Calculated properties

the gas-phase dissociative electron attachment e⁻ + FeI3 → FeI2 + I⁻ by ωB97M-V//ωB97X-D3(BJ) (remark: not checked against measurements; unsure, as CCSD(T) disagrees) => thermodynamic threshold energy at 0 K -2.04 eV
Y2Zn17 (space group R-3m), r2SCAN structure by PBEsol + Boltzmann transport with a constant mean free path (remark: the same calculation in r2SCAN missed its lab check; the mean Hall coefficient's sign depends on the scattering that is assumed; may not be converged) => ordinary Hall coefficient for B ∥ a and ω$_{cτ}$ ≪ 1 at 295 K (R$_H$ < 0 for electrons) 0.725 ×10⁻¹⁰ m³/C, ordinary part of the weak-field Hall coefficient at 295 K for H//c (R$_H$ < 0 if electron-like) 2.46 ×10⁻¹⁰ m³/C, 295 K ordinary Hall coeff. (low field, avg. over directions, − for electrons, + for holes) 1.30 ×10⁻¹⁰ m³/C
a-SiO$_2$ slab with 4.1 surface OH per nm², reaction O-H* + RuO4 → O-RuO3(OH)* at a full inhibitor layer of benzotriazole (bound by benzotriazole + OH* → C6H4N3* + H2O; 2.1 per nm²), less one molecule per cell,, in-plane cell area 1.45 nm², pressure of the gas 10 Pa by transition-state theory on r2SCAN+rVV10 (remark: not checked against measurements; one patch of a glass that a learned potential made; the product can fall back, so it assumes a further step that takes 1 s; the reference layer relaxed to a lower form; the slab has a lower form; with estimated vibrations) => base-10 logarithm of the per-site net rate in s⁻¹ at 150 °C, assuming no competing reactions -20.0, base-10 logarithm of the per-site net rate in s⁻¹ at 250 °C, assuming no competing reactions -18.5, base-10 logarithm of the per-site net rate in s⁻¹ at 350 °C, assuming no competing reactions -17.5
GaF$_3$···Si$_2$H$_6$ precursor complex on the gas-phase silylation pathway to Ga(SiH$_3$)F$_2$ + SiH$_3$F, S = 0 by PBE0-D3(BJ)//ωB97X-D3(BJ) (remark: not checked against measurements) => relative enthalpy at 298 K (vs. separated reactants) -38.8 kJ mol⁻¹